Simulation summary

* Ti₅Ir in Cmmm: PET-OMAD-S (machine-learned potential) (remark: without LO-TO splitting) highest-frequency Γ mode without LO–TO splitting 270 1/cm
* C₃H₃BrN₂O₃ in P2₁/m, -0.5% biaxial strain in the (100) plane: HSE06+D3 calculated bandgap 4.30 eV
* Sc₃Ti₅P₈ in R3̄m: PET-OMat-S (machine-learned potential) mean atomic volume 16.6 A^3/atom
* Hf₄RuN₄ in I4/m: BLYP density of electronic states g(E) within roughly 0.2 eV on either side of the Fermi level 0.463 states/eV per atom
* MgY in Pm3̄m, on the lattice of MgLa: LDA elastic stiffness coefficient c44 32.24 GPa, polycrystalline longitudinal sound velocity 4.011 km s⁻¹, transverse sound velocity vt of the polycrystalline aggregate 2.285 km s⁻¹, elastic Debye temperature θD 246.8 K [expt.: unstrained MgY (Pm-3m): C44 = 39 GPa]
* Au₆CuAl₂ in C2/m: v2-sregTM density of electronic states g(E) within roughly 0.2 eV on either side of the Fermi level 0.278 states/eV per atom
* KHCl₂ in P2₁/m: r2SCAN+rVV10 calculated Eg (direct) 5.978 eV
* ordered AgAlSe₀.₅S₁.₅ in C2: AK13 electron band mass 0.32 m_0
* U₄Ir₄TlIn in P4/m, +1.5% biaxial strain in the (001) plane: PBEsol mean atomic volume 20.3 A^3/atom
* LuCuAl4Ge2 in R-3m: PBEsol formation energy -0.33 eV/atom
* FeB₂ in P6/mmm: vdW-DF-cx+SOC density of electronic states g(E) within roughly 0.4 eV on either side of the Fermi level 0.666 states/eV per atom, largest on-site spin moment 0.557 μB, maximum absolute site-resolved orbital moment m_orb 0.015 μB
* Li₂Ta₂SeO₃ in P3m1: MACE-MPA-0 (machine-learned potential) elastic stiffness coefficient c44 33.67 GPa, Poisson's ratio (Hill) 0.305, polycrystalline longitudinal sound velocity 4.802 km s⁻¹, transverse sound velocity vt of the polycrystalline aggregate 2.545 km s⁻¹, elastic Debye temperature θD 372.4 K
* C₁₀H₈Cl₂CuI₂N₂ in P1̄: r2SCAN hole eff. mass (directional harmonic avg.) 1.934 m_0, largest on-site spin moment 0.597 μB
* In₂Te₂S₃ in C2/m: r2SCANh calculated Eg (direct) 1.489 eV
* TaRh in P4/mmm: BEEF-vdW mean atomic volume 16.1 A^3/atom
* NiPd7B4 in Cm, -0.8% uniaxial strain along [001]: r2SCAN cell length a 9.359 Å, lattice parameter b 6.276 Å, lattice parameter c 6.775 Å, density ρ 9.497 g/cm³, average nearest-neighbor distance 2.062 Å, distance from nickel to the closest atom in its first coordination shell 1.983 Å